formula  space group  system  method  remark  result
zincblende magnesium selenide  -  substitutional Pt on the Mg site, 1 in 27  DD-r²SCANH  -  net magnetic moment of the simulation cell (spin only) 2 Bohr magnetons; maximum site-projected spin moment 1.093 Bohr magnetons
As₃Ga₄In₆P₃Sb₄  No. 21  -  DFT (r2SCAN)  -  average bond length from P to its 4 closest atoms 2.529 Å
C₃N₂Ti₆  No. 12  -  DFT (r2SCAN)  -  formation enthalpy -1.42 eV per atom
B₂Nb₃Ru₅  No. 127  -  hybrid DFT (HSE06)  -  D(E) averaged from about 0.4 eV below to about 0.4 eV above EF 0.147 states/eV per atom
W3SeS5  Cm  -  rev-vdW-DF2  -  formation enthalpy -0.90 eV per atom
ordered W₀.₃₇₅Mo₀.₆₂₅  No. 229  neutral Mo vacancy (next to 8 Mo), 32-atom cell, W-rich  DFT (r2SCAN)  -  formation energy E_f 3.22 eV
AuC₂SV₄  No. 187  substitutional Ni on the vanadium site (site 2 of 2), 1 in 16  DFT (r2SCAN)  -  D(E) averaged from about 0.4 eV below to about 0.4 eV above EF 0.649 states/eV per atom
B₂Cu₂SSe₃  No. 5  substitutional As on the S site, 1 in 4  DFT (LDA)  doubtful: it includes the strain energy of another functional's geometry  substitution energy E_sub 1.83 eV
MoN₄TaW₂  No. 187  (112̄0) face, 4.3 Å film  AM05  doubtful: it includes the strain energy of another functional's geometry  surface formation energy 2.95 J m⁻²
Rh₃Sn₇  No. 229  neutral Sn vacancy (4-fold site), 40-atom cell, Rh-rich  DFT (LDA)  doubtful: it includes the strain energy of another functional's geometry  formation energy E_f 0.60 eV
Al₃HfSc  No. 5  -  DFT (r2SCAN)  -  D(E) averaged from about 0.4 eV below to about 0.4 eV above EF 0.609 states/eV per atom
Sr4Te3S  Pm-3m  -  DFT-PBEsol  -  isotropic aggregate VP 3.877 km/s; polycrystalline transverse sound velocity 2.260 km/s; Debye temperature from elastic constants 230.3 K